C substituting for Si at the (131) twin boundary in C54 TiSi2, substituting on the most compressed Si site, one solute atom per 0.73 nm², with a the shortest axis and c the longest by r²SCAN (remark: not checked against measurements; the solute relaxes over 1 Å off that site) -> segregation energy from a substitutional site in bulk TiSi2 (negative if bound) -1.32 eV